- ScCl3 adsorbate on the Al3Sc(111) slab with mixed Al–Sc termination and a pre-existing adlayer of 8.6 CH3 units per nm², supercell area of 1.16 nm²: rev-vdW-DF2 (remark: this method missed its lab check on clean surfaces; the layer rearranges into a higher form than its reference, and a lower one may exist) adsorbate binding energy (negative = attractive) -1.41 eV
- protolytic elimination of C2H6 from AlH(C2H5)2 + H2 to form AlH2(C2H5) in the gas phase: transition-state theory with Eckart tunneling on PBE0-D3(BJ)//ωB97X-D3(BJ) (remark: the same calculation in ωB97M-V missed its lab check on rates) log10 rate constant (cm3 molecule-1 s-1, 100 °C, high-P limit) -24.1, log10 rate constant (cm3 molecule-1 s-1, 200 °C, high-P limit) -21.7, log10 rate constant (cm3 molecule-1 s-1, 300 °C, high-P limit) -20.1, log10 rate constant (cm3 molecule-1 s-1, 400 °C, high-P limit) -18.9
- ordered Mg0.5Zn0.5Se in P-4m2, C(Mg) center, atomically ordered alloy: r²SCAN+rVV10 (remark: this charge state isn't settled) shortest C–Se bond length, q = -2 1.82 Å, Δr(C) from the lattice site, q = -2 3.00 Å
- hydroxylated rutile SnO2(110), with 4.7 terminal OH and 4.7 bridging OH per nm², C atom (in C2F3O2; bonded to 2 O and C) of the adsorbed product of the step OH* + CF3COOH → O2CCF3* + H2O, coverage 0.78 per nm²: r²SCAN on r²SCAN+rVV10 geometries (remark: the product may have lower forms) ground-state Bader charge of C 1.78 e
- H-terminated Si0.5Ge0.5(100)-(2×1) (one H per dimer atom) after addition of 4.9 HF per nm², recoil ejection of H from the surface, single trajectory, H bonded to 1 surface Ge atom and 0.91 Å lower than the highest atom, given 3.967 eV of kinetic energy along the outward normal, 1.22 nm² supercell, T = 0 K: r²SCAN molecular dynamics potential energy change ΔV at 2 fs along the trajectory 0.61 eV, potential energy change ΔV at 4.31 fs along the trajectory 1.75 eV, potential energy change ΔV at 7.27 fs along the trajectory 2.66 eV, potential energy change ΔV at 11.77 fs along the trajectory 3.12 eV, potential energy change ΔV at 17.25 fs along the trajectory 3.33 eV
- α-quartz SiO2 in P3221, N(O)–Li(i) pair, charge +1, spin 1/2, about C1 symmetry, nucleus: O with 2 Si at 1.59 to 1.62 Å, 2.71 Å from the atom with the most spin: DD-PBE0 on HSE06 geometries isotropic hyperfine parameter a for ¹⁷O -5.13 MHz, anisotropic ¹⁷O hyperfine coupling constant b (A∥ = a + 2b) -3.08 MHz, ¹⁷O NQCC -5.29 MHz, N↑ − N↓ in the atom's Voronoi cell 0.015 electrons
- protolytic elimination of HN(CH3)2 from SiH3N(CH3)2 + CH3CH(CH3)OH to form SiH3OCH(CH3)2 in the gas phase: transition-state theory with Eckart tunneling on CCSD(T)//ωB97X-D3(BJ) (remark: the same calculation in ωB97M-V missed its lab check on rates) log10 rate constant (cm3 molecule-1 s-1, 100 °C, high-P limit) -23.4, log10 rate constant (cm3 molecule-1 s-1, 200 °C, high-P limit) -21.9, log10 rate constant (cm3 molecule-1 s-1, 300 °C, high-P limit) -20.8, log10 rate constant (cm3 molecule-1 s-1, 400 °C, high-P limit) -20.1
- elementary step CoH(PF3)* → Co(PF3)* + H* at the Co/Si-terminated (110) surface of CoSi2: harmonic transition-state theory on r²SCAN+rVV10//rev-vdW-DF2 (remark: the same calculation in rev-vdW-DF2 missed its lab check on barriers) base-10 logarithm of the forward reaction rate constant in s⁻¹ at 200 °C 12.8, base-10 logarithm of the forward reaction rate constant in s⁻¹ at 300 °C 12.8, base-10 logarithm of the forward reaction rate constant in s⁻¹ at 400 °C 12.9, log10 of the site-normalized backward rate constant in s⁻¹ at unit coverages, 300 °C 6.3
- amorphous Ga2O3, Ga atom (bonded to 4 O; to 5 O without the defect; 2.43 Å from the defect) at an O vacancy holding one H (charge +1; as H on metal; the missing O was bonded to 3 Ga; nearest metals Ga at 1.9 Å, Ga at 2.0 Å, Ga at 2.4 Å, Ga at 2.8 Å and Ga at 3.6 Å): r²SCAN (remark: such values missed their lab check; a learned potential made the glass) nuclear quadrupole coupling constant C_Q of ⁷¹Ga 15.3 MHz, asymmetry parameter of the nuclear quadrupole interaction 0.22
- hydrogen-terminated silicon (110) with one hydrogen atom on every surface atom, band of the Si-H stretch of SiH bonded to three Si (the higher in wavenumber of 2 such; one mode per cell) at the reacting site after the step Si-H* + SiMe3(NMe2) → Si-SiMe3* + HNMe2, 1.3 nm² surface cell: r²SCAN+rVV10 (remark: not checked against measurements; the product may have lower forms) IR intensity per cell from the dynamic dipole normal to the surface 2.4 km/mol
- interstitially incorporated Sr in amorphous HfO2, q = +2, cell-to-cell mean: DD-PBE0 on r²SCAN geometries (remark: not checked against measurements; a learned potential made the glass; a lower path may be missing; a saddle is unconfirmed; the glass settles at the lowest site, which raises the barrier) effective migration barrier over 10 Å, measured from the lowest site 6.26 eV
- alpha-Al2O3, Ir(Al) center, charge +1, spin 1/2, about C3 symmetry, nucleus: Al with 6 O at 1.84 to 1.99 Å, 3.57 Å from the atom with the most spin, mean of 3 alike: r²SCAN on HSE06 geometries e²qQ/h of ²⁷Al 2.61 MHz, N↑ − N↓ in the atom's Voronoi cell 0.002 electrons
- hydroxylated (0001) surface of wurtzite ZnO with 5.6 bridging OH groups per nm², surface O atom (bonded to H and Zn, and to Si of the adsorbate; donating an H bond to O; 0.6 Å above the adsorbate-free surface's top heavy atom) beside intact adsorbed SiHCl3, surface concentration Γ = 0.92 nm⁻²: r²SCAN ΔSCF on r²SCAN+rVV10 geometries (remark: its lab check passed, but had no case like this; the slab has an unscreened polarization field; the slab's own field lowers the top's lines by roughly 0.2 eV against the substrate's; at best metastable, as a reacted form is lower; a bond of the surface opens) BE(O 1s) relative to E_vac of the surface prior to adsorption (single-line experimental calibration) 535.17 eV, O 1s core-level shift with respect to the substrate line 1.89 eV, O 1s XPS shift due to initial-state effects, measured from the substrate's own peak 0.71 eV
- monoclinic ZrO2, C(O)–Y(Zr) pair, charge +3, on the O site with 3 Zr at 2.05 to 2.16 Å, atom: Y with 6 O at 2.12 to 2.30 Å, part of the defect: r²SCAN ground-state Bader charge of Y 2.22 e
- a-InZnO (In:Zn = 1:5), Zn atom (bonded to 4 O at 1.98 to 2.02 Å) (the lower in coupling of 2 such), defect-free, melt-quenched sample 5: LAK on r²SCAN geometries (remark: such values missed their lab check; a learned potential made the glass) ⁶⁷Zn NQCC (C_Q) -13.6 MHz
- Mg substituting for Hf in a stack of a-HfO2 and a-SiO2 between TiN(001) electrodes, with 1.7 extra O per nm², 2.5 Å from the electrode surface plane at interface 1 (a-HfO2), coordinated by 1 N + 6 O, 8.6×10¹³ cm⁻²: GGA-PBEsol (remark: one site in one model; not checked against measurements) E^f at the electrode EF against elemental hcp Mg and hcp Hf 1.40 eV
- gallium diffusion along the Σ5 (310)[001] symmetric tilt grain boundary in fcc copper: r²SCAN (remark: this method missed its lab check) activation enthalpy of diffusion in the [001] direction, including any defect formation enthalpy 0.78 eV, activation enthalpy of diffusion in the [1-30] direction, including any defect formation enthalpy 1.03 eV, activation energy difference relative to bulk diffusion, along the easiest direction -1.09 eV, lowest grain-boundary diffusion activation energy relative to bulk, including the segregation energy -1.28 eV
- CdTe in F-43m, under (110)[001] shear, all other stress components relaxed: r²SCAN (remark: on a k-mesh that may miss the band edges; past the peak, where the crystal may have given way) computed energy gap Eg at a shearing strain of 25.8% 0.00 eV
- the gas-phase dissociative electron attachment e⁻ + MgCp(tBu) → Mg(tBu) + Cp⁻: r²SCAN-D4//ωB97X-D3(BJ) (remark: not checked against measurements) thermochemical threshold at 0 K 1.70 eV
- W-for-Al substitution at the CSL interface of RuAl(110) and TiN(111) (N-terminated), most compressed Al site substituted (one solute per 1.64 nm²), 13:21 commensurate cells, misorientation 11.3°, TiN strains 1.7% and -1.2%: r²SCAN (remark: not checked against measurements; an idealized interface, with no sites tried inside the TiN) segregation energy from substitutional solution in the RuAl bulk (negative when the solute is bound) 0.48 eV
- a-InZnO (In:Zn = 1:2), Zn atom (bonded to 4 O at 1.91 to 2.04 Å), defect-free, melt-quenched sample 6: LAK on r²SCAN geometries (remark: such values missed their lab check; a learned potential made the glass) ⁶⁷Zn NQCC (C_Q) 30.3 MHz
- gaseous Mo(SiHCl2)I3: PW6B95-D3(BJ)//ωB97X-D3(BJ) (remark: the singlet is spin-contaminated, so the true gap may be twice this) ΔE(triplet → singlet) 30.8 kJ mol⁻¹
- single H2 molecule on freestanding single-layer h-BN with a 13-atom pore of the three rings around one B, its 9 edge atoms each terminated by one H: RPBE-D3(0) on r²SCAN+rVV10 geometries (remark: r2SCAN+rVV10 missed its lab check on the few such cases measured) energy of physisorption (negative if energetically favourable) -0.105 eV
- N on O's site near the interface of amorphous Al2O3 on amorphous In3GaZn2O8, 2.4 Å into the amorphous In3GaZn2O8 from interface 1: HISS (remark: one site in one model; the glass itself may hold the carrier; the same calculation in HSE06 missed its lab check) ε(0/-1) − E_VBM, a-In3GaZn2O8 2.93 eV